Calculated properties

* low-density amorphous InGaZnO4 (5.24 g/cm³), Zn atom (bonded to 3 O; to 4 O without the defect; 2.60 Å from the defect) at interstitial H (charge -1; as a hydroxyl; nearest metals Ga at 2.3 Å, Zn at 2.6 Å, Ga at 2.7 Å, Ga at 3.0 Å and In at 3.6 Å): LAK on r2SCAN geometries (remark: such values missed their lab check; a learned potential made the glass; metals trap two of the electrons, and in HSE06 such forms are almost never as stable as charge +1) ⁶⁷Zn quadrupolar coupling constant C_Q 25.5 MHz
* Ca2 Cu1 [Pnma], r2SCAN-optimized geometry with lattice parameters b < a < c: LAK + Boltzmann transport with a constant mean free path (remark: the same calculation in r2SCAN missed its lab check; without dispersion, so weakly bound layers or chains may lie too far apart) 295 K ordinary Hall coeff. (low field, B along a, − for electrons, + for holes) -1.08 ×10⁻¹⁰ m³/C, weak-field ordinary Hall coefficient at 295 K with the magnetic field along the b axis 2.95 ×10⁻¹⁰ m³/C, ordinary part of the weak-field Hall coefficient at 295 K for H//c (RH < 0 if electron-like) 0.181 ×10⁻¹⁰ m³/C, directionally averaged low-field Hall coefficient R0 at T = 295 K 0.684 ×10⁻¹⁰ m³/C
* Hf-for-Zr substitution at a (011)-plane 90° domain wall with head-to-tail polarization in the Pca2_1 phase of Hf0.5Zr0.5O2, a twin that exchanges b and c, by the operation (a,c,b), cations ordered in planes that alternate along a, charge 0, defect at (0.5, 0.5, 0) of the non-polar parent's cell, one defect per 75 Å² of wall: r2SCAN+rVV10 shortest Hf bond length at the most stable site at the domain wall 2.03 Å, QB(Hf), lowest-energy site at the wall 2.73 e, smallest Hf bond length, lower-energy domain 2.04 Å, Bader charge on Hf in the energetically favoured domain 2.73 e
* gaseous Se(NMe2), name: (dimethylamido)selenium: ωB97X-D3(BJ) distance between the selenium and nitrogen atoms 1.776 Å
* amorphous InGaZnO_x (In/Ga/Zn molar ratio 4/2/3), Ga atom (bonded to 5 O; 3.36 Å from the defect) at an O vacancy holding one H (charge -1; as H on metal; the missing O was bonded to 3 In and 1 Zn; nearest metals In at 2.2 Å, In at 2.2 Å, Zn at 2.3 Å, In at 2.3 Å and Ga at 3.2 Å): HSE06 on r2SCAN geometries (remark: such values missed their lab check; a learned potential made the glass; it may ionize in a larger cell; metals trap two of the electrons, and in HSE06 such forms are almost never as stable as charge +1) ⁷¹Ga NMR quadrupolar coupling parameter C_Q 11.7 MHz
* bimolecular gas-phase exchange reaction SiCl(CH3)3 + SiH3N(CH3)2 → Si(CH3)3(N(CH3)2) + SiH3Cl: ωB97X-D3(BJ) Si–Cl bond distance (reacting bond, first reactant) 2.08 Å, Mayer bond order (MBO) of the reactive Si–Cl bond in the first reactant 1.09, Hirshfeld charge of Si in the first reactant 0.39 e, length of the reacting Si–N bond in the second reactant 1.72 Å, BO_Mayer(Si–N) of the reacting bond in reactant 2 1.11, Hirshfeld charge at the Si center of the second reactant 0.34 e
* gas-phase dissociative ionization e⁻ + MgCl(NEt2) → MgCl⁺ + NEt2 + 2 e⁻: B2GP-PLYP-D3(BJ)//ωB97X-D3(BJ) (remark: not checked against measurements) thermodynamic energy threshold E_thr at 0 K 10.77 eV
* electron-induced ion-pair dissociation of gaseous SiF3(OSiH3) into the SiF3⁻ anion and a rearranged SiH3O⁺ cation: PBE0-D3(BJ)//ωB97X-D3(BJ) (remark: not checked against measurements) thermodynamic energy threshold E_thr at 0 K 9.90 eV
* Al(CH3)Cl2_ads on molybdenum (111): optB88-vdW//rev-vdW-DF2 (remark: the same calculation in rev-vdW-DF2 missed its lab check on binding energies) adsorption free energy in the harmonic approximation at 200 °C and 10 Pa -2.06 eV, adsorption free energy in the harmonic approximation at 300 °C and 10 Pa -1.78 eV, adsorption free energy in the harmonic approximation at 400 °C and 10 Pa -1.50 eV
* amorphous InGaZnO_x (In/Ga/Zn molar ratio 5/1/3), O atom (bonded to 3 In and 1 Zn; 2.66 Å from the defect) at interstitial H (charge -1; as H on metal; nearest metals Zn at 1.7 Å, In at 1.7 Å, Zn at 2.5 Å, In at 3.1 Å and In at 3.3 Å): r²SCAN (remark: such values missed their lab check; a learned potential made the glass; usually not the lowest form at this charge) ¹⁷O QCC (C_Q) -1.20 MHz, electric field gradient asymmetry parameter 0.25
* monoclinic ZrO2 [P21/c], Cl on O's site, charge 0, spin 1/2, on the O site with 3 Zr at a mean 2.09 Å, about C1 symmetry, nucleus: O with 4 Zr at 2.10 to 2.30 Å, 2.1 Å from the atom with the most spin: HSE06 smallest-magnitude principal value of the ¹⁷O hyperfine tensor 6.95 MHz, ¹⁷O HFC principal value Aii (second largest in magnitude) 9.67 MHz, largest-magnitude principal value of the ¹⁷O hyperfine tensor -11.8 MHz, core correction A1c to the ¹⁷O Fermi-contact hyperfine coupling 3.06 MHz
* bixbyite In2O3(111) ALD starting surface with 3.4 bridging hydroxyls (OH) per nm², reaction O-H* + Hf(NMe2)4 → O-Hf(NMe2)3* + HNMe2 (first ligand exchange), 1.78 nm² supercell: HSE06-D3(BJ)//r2SCAN+rVV10 (remark: r2SCAN+rVV10 missed its lab check on barriers; a barrierless path may exist; a lower path may exist) activation energy from the adsorbed state 0.20 eV, transition-state energy relative to the separated reactants -2.08 eV, backward barrier from the adsorbed products 0.14 eV, overall energy barrier including desorption (largest rise from any state to a later one) 0.33 eV